Calculated properties

* monoclinic AgBr<sub>5</sub>Np (C2/c): r2SCAN+U nearest neighbours (Ag–Br) 2.63 Å, nearest neighbours (Np–Br) 2.73 Å
* hexagonal Ge<sub>7</sub>Pd<sub>12</sub>Sc<sub>2</sub> (P-6): r2SCAN mean Bader charge (Sc) 1.64 e, mean Bader charge (Pd) -0.39 e, mean Bader charge (Ge) 0.19 e
* monoclinic AgHgO<sub>4</sub>V (C2): r2SCAN density 7.08 g/cm³
* rhombohedral MgPd<sub>4</sub>Sb<sub>2</sub>Sr (R-3m), 121Sb Mössbauer spectrum: r2SCAN isomer shift against InSb (Sb) 1.67 mm/s, quadrupole coupling (Sb) 1.65 mm/s, field gradient Vzz (Sb) -3.76 ×10²¹ V/m², field gradient's asymmetry (Sb) 0.00